First-principles data

- amorphous InGaZnO4, O atom (neighbours Zn at 1.98 Å (which has 5 O), In at 2.04 Å (5 O), In at 2.14 Å (5 O)), defect-free, quenched sample 1, 1 eV broadening, energy scale calibrated to ZnO's measured peak: LAK with a full core hole on r2SCAN geometries (remark: such values missed their lab check; a learned potential made the glass) photon energy at which the O K-edge absorption cross section first reaches 0.25 Mb 531.01 eV, O K-edge XAS centroid (528–548 eV) 538.32 eV, E_peak (O K-edge XAS, peak 1 of 2) 532.4 eV, O K-edge absorption peak energy (2nd of 2 peaks) 537.5 eV